Computed values

At the DFT (PBEsol) level, substitutional Cr on the Nb site at the 1/2⟨111⟩ screw dislocation in Nb (space group Im-3m, #229) (1/2⟨111⟩ dislocation, line along ⟨111⟩, one defect every 8.5 Å along the dislocation) shows a Cr nearest-neighbour distance in bulk of 2.75 angstrom and a q_Löwdin(Cr), bulk of 0.34 e.